cubic O4Rb3V in P-43m, cubic / DFT (r2SCAN) / ρ 3.403 g cm⁻³ / average nearest-neighbor distance 2.121 Å / cell length a 5.659 Å / average Rb-site bond length (4 nearest neighbors) 2.776 Å
tetragonal BaSSe2 in P-421m, tetragonal, uniaxially strained by -2% along [100] / hybrid DFT (HSE06) / theoretical lowest direct bandgap 1.903 eV / E_strain 1.065 meV per atom / uniaxial stress σ (positive in tension) -0.611 GPa
Cs2RuClBr5 in I4mm / HSE12s / maximum local spin moment 1.639 μB
hexagonal F2IK in P63/mmc, hexagonal, biaxially strained by +3% in the (10-10) plane / DFT (PBEsol) / volume per atom 26.3 Å³/atom
rhombohedral ordered Sn0.25Ge0.125Si0.625 in R3m, rhombohedral / TM (remark: doubtful: it includes the strain energy of another functional's geometry) / E_f 0.13 eV/atom
trigonal LiRhS2 in P-3m1, trigonal / DFT (r2SCAN) / conduction-band effective mass 0.60 mₑ
HfTa2WC4 in Pmm2 / PET-OMAD-S (machine-learned potential) / volume per atom 11.0 Å³/atom
hexagonal C4HfSiTi6 in P-6m2, hexagonal, with the lattice vectors of Ti6AlSiC4 / DFT (r2SCAN) / electrical resistivity at 300 K 33.6 μΩ-cm
Nb3Ru4Ir in I4/mmm / r²SCAN+SOC / density of states within about 0.2 eV of the Fermi energy 0.985 states/eV per atom
tetragonal NbO8VY2 in I-4m2, tetragonal / DFT (r2SCAN) / highest zone-center phonon frequency of the computed cell 914.6 cm^-1 / ΔE_mix vs. I41/amd YVO4 and I41/amd YNbO4 0.758 meV per atom
hawleyite (CdS), biaxially strained by +3% in the (111) plane / Stillinger-Weber (force field) / E_strain 18.35 meV per atom / average in-plane stress (tensile positive) 3.787 GPa
tetragonal AsPtSr in I41md, tetragonal / SCAN / volume per atom 22.7 Å³/atom
rhombohedral Ag3C6LiNa2 in R32, rhombohedral / hybrid DFT (HSE06) / ρ 3.032 g cm⁻³ / average nearest-neighbor distance 1.758 Å / cell length a 7.308 Å / c-axis length 15.93 Å / mean bond length at the Li site for 6-fold coordination 2.325 Å / mean bond length at the Na site for 6-fold coordination 2.615 Å
monoclinic In2LaN4Sc in C2/m, monoclinic / PET-OMat-S+D3(BJ) (machine-learned potential) / lowest optical-branch frequency at the BZ center (negative for an imaginary mode) 91.47 cm^-1
tetragonal AsHfLa in P4/nmm, tetragonal / SCAN / volume per atom 24.1 Å³/atom
trigonal In3Ni2 in P-3m1, trigonal / BLYP / density of states within about 0.2 eV of the Fermi energy 0.336 states/eV per atom
VTeCl in C2/m / rVV10 / E_f -0.76 eV/atom
orthorhombic B2NP in Amm2, orthorhombic / r²SCAN+rVV10 / highest zone-center phonon frequency of the computed cell 1263 cm^-1
tetragonal GaHg2LiTe4 in I-42m, tetragonal / DFT (PBEsol) / elastic stiffness constant C13 29.39 GPa / elastic stiffness constant C33 44.71 GPa / elastic stiffness constant C44 18.96 GPa / νH 0.330 / polycrystalline P-wave velocity 2.841 km s⁻¹ / polycrystalline transverse sound velocity 1.430 km s⁻¹
monoclinic Cu2GeHgSSeTe2 in Cm, monoclinic, uniaxial ε_[001] = +2.4%, ε⊥ = 0 / DFT (PBEsol) / density of states within about 0.2 eV of the Fermi energy 0.110 states/eV per atom / E_strain 4.181 meV per atom / uniaxial stress σ (positive in tension) 2.244 GPa
trigonal CHf4N3 in P-3m1, trigonal / DFT (r2SCAN) / ab-plane electron-phonon resistivity at 300 K 31.48 μΩ-cm / ρph(300 K) along c 15.54 μΩ-cm / λ 0.476 / average distance an electron travels between collisions at 300 K 7.031 nm
tetragonal AlPd6Ta in P4/mmm, tetragonal / hybrid DFT (HSE06) / density of states within about 0.2 eV of the Fermi energy 0.105 states/eV per atom / shear modulus (VRH average) 95.51 GPa / Young's modulus E in the Hill approximation 246.9 GPa / elastic stiffness constant C11 300.9 GPa / elastic stiffness constant C12 148.7 GPa / elastic stiffness constant C13 149.7 GPa
tetragonal CaRhSn3 in I4mm, tetragonal / DFT (r2SCAN) / ab-plane electron-phonon resistivity at 300 K 43.33 μΩ-cm / ρph(300 K) along c 27.13 μΩ-cm / λ 0.517 / average distance an electron travels between collisions at 300 K 6.436 nm
CsAgAu2Se2 in C2/m / hybrid DFT (HSE06) / theoretical lowest direct bandgap 2.704 eV
CuAsTe in P-3m1 / PET-OMat-S (machine-learned potential) / volume per atom 25.6 Å³/atom
tetragonal CrMoN in P4/nmm, tetragonal, with the lattice vectors of NbCrN / LDA (VWN) / density of states within about 0.2 eV of the Fermi energy 0.594 states/eV per atom
tetragonal Ag2HfLiNaS4 in P-42m, tetragonal, biaxially strained by +1% in the (001) plane / DFT (r2SCAN) / E_strain 1.105 meV per atom / average in-plane stress (tensile positive) 0.703 GPa
tetragonal BaNiP2V in I-4m2, tetragonal, biaxially strained by +0.8% in the (110) plane / SevenNet-0 (machine-learned potential) (remark: without LO-TO splitting) / highest Γ-point phonon frequency 319 cm^-1
wurtzite BAs in P63mc, +1% biaxial strain in the (10-10) plane / DFT (r2SCAN) / E_strain 3.103 meV per atom / average in-plane stress (tensile positive) 3.646 GPa
tetragonal ordered Ge0.2Si0.8C in I-4m2, tetragonal, with the lattice vectors of SnSi4C5 / r²SCAN0 / theoretical lowest direct bandgap 3.426 eV
rhombohedral Cd3HgS2Te2 in R3m, rhombohedral / DFT (r2SCAN) / lowest optical-branch frequency at the BZ center (negative for an imaginary mode) 18.00 cm^-1
Pb5S3Te2 in C2/m / DFT (PBEsol) / polycrystalline transverse sound velocity 1.877 km s⁻¹ / Debye temperature (elastic) 203.3 K